Computed values

[r²SCAN+rVV10] Ga₂Na₂Te₃ in #12: main component Vzz of the EFG tensor at Ga = -7.64 ×10²¹ V/m², η of the EFG at Ga = 0.00, abs(CQ) for Ga = 31.6 MHz, highest zero-field quadrupole resonance frequency of the Ga nuclei = 15.8 MHz